gaseous Sc(MeCp)2, name: bis(methylcyclopentadienyl)scandium; ωB97M-V//ωB97X-D3(BJ); Sc 3d weight in the hole orbital created by vertical ionization 66 %; C 2p weight in the hole orbital created by vertical ionization 16 %; portion of the vertically ionised orbital falling outside the shells occupied in the free atoms 17 %; root-mean-square orbital radius r_rms of the electron removed by vertical ionization 1.6 angstrom